First-principles data

We ran DD-r2SCAN on N on O's site in HfSiO4 [I41/amd] (net spin 1 μB at charge 0 and 0 μB at charge -1) and found that its mass-weighted lattice relaxation ΔQ between the 0 and -1 charge states is 2.71 amu^½ Å and its maximum atomic displacement between charge states 0 and -1 is 0.14 Å.
When a C atom (bonded to H, 2 C and Hf) of intact adsorbed HfCp(NMe2)3 on bare Ir(111) (coverage 0.98 per nm²) is calculated with RPBE ΔSCF on r2SCAN+rVV10 geometries (remark: not checked against measurements; partly dissociated, with a bond stretched by over 18%), the core-level C 1s binding-energy shift (relative to C bonded to H, 2 C and Hf in gaseous HfCp(NMe2)3, after adding the adsorbate-free surface's work function) is -0.84 eV.
We ran PBEsol on r2SCAN geometries on a Mg_Al center in Mo₃Al [Pm-3n, #223] (Δμi ≤ 0 and vacancy E_f ≥ 0 as the only bounds on the rich limits, no limits from other compounds) (remark: not checked against measurements) and found that its dissolution energy of Mg from bulk Mg (Mo-rich) is 0.91 eV and its dissolution energy of Mg from bulk Mg (Al-rich) is 1.87 eV.
We ran PBEsol on HSE06 geometries on the Y_Zr–N_O complex in monoclinic ZrO₂ (charge -1, spin 1/2, on the O site with 4 Zr at a mean 2.21 Å, about C1 symmetry, nucleus: Zr with 6 O at 2.07 to 2.25 Å and 1 N at 2.25 Å, 2.25 Å from the atom with the most spin) (remark: this charge is never the stable one; the isotropic part is numerically unsure by about 3 MHz; the isotropic part lacks core polarization) and found that its isotropic ⁹¹Zr HFCC is 8.79 MHz.